{"compound": "AlN(0001) surface with three F atoms per four surface Al atoms", "system": "surface Al atom (bonded to 3 N, and to N of the adsorbate; 1.9 Å below the adsorbate-free surface's top heavy atom) beside intact adsorbed aniline, adsorbed at a surface density of 1.00 × 10¹⁴ per cm²", "method": "HSE06 ΔSCF on r²SCAN+rVV10 geometries", "remark": "its lab check passed, but had no case like this; the slab has an unscreened polarization field; the slab's own field lowers the top's lines by roughly 0.55 eV against the substrate's; its calibration, in a metal, may not carry over; a bond of the surface opens", "Al 2p3/2 core ionization energy (relative to the vacuum level of the surface with no adsorbate, calibrated using one experimental peak) [eV]": 80.11}
{"compound": "bare (111)-oriented aluminum surface", "system": "surface Al atom (bonded to 6 Al, and to Cl of the adsorbate; 0.3 Å above the adsorbate-free surface's top heavy atom) beside the adsorbed product of the step SiCl4 → SiCl3* + Cl*, adsorbed at a surface density of 0.91 × 10¹⁴ per cm²", "method": "PBEsol ΔSCF on r²SCAN+rVV10 geometries", "remark": "its lab check passed, but had no case like this; the product may have lower forms", "binding energy of the Al 2p3/2 photoemission line (zero at the Fermi level, calibrated using one measured line) [eV]": 73.04, "Al 2p3/2 chemical shift referenced to the substrate's own Al 2p3/2 line [eV]": 0.39}